First-principles data

We ran PBE+D3(BJ) on N substituting for S (site 1 of 3) in TiPb2S6 (space group P-3m1) (4.17% N) and found that its total magnetization of the cell is 0.997 Bohr magnetons and its largest on-site spin moment is 0.390 Bohr magnetons.
When a barium-on-yttrium substitution in PbFCl-type YOCl (1 out of 8) is calculated with DFT-r2SCAN, the total magnetization of the cell is 1 Bohr magnetons and the largest on-site spin moment is 0.125 Bohr magnetons.
When a bismuth-on-silicon substitution (site 2 of 2) in monoclinic La2Si2O7 (space group P2_1/m, monoclinic) (with 12.5% bismuth) is calculated with vdW-DF-cx, the total magnetization of the cell is 1 Bohr magnetons and the largest on-site spin moment is 0.276 Bohr magnetons.
We ran DFT-PBE on Br substituting for Se in 2H-WSe2 (space group P63/mmc) (under +1% of biaxial strain in the (0001) plane, 6.25% Br) (remark: doubtful) and found that its total magnetization of the cell is 0.112 Bohr magnetons and its largest on-site spin moment is 0.036 Bohr magnetons.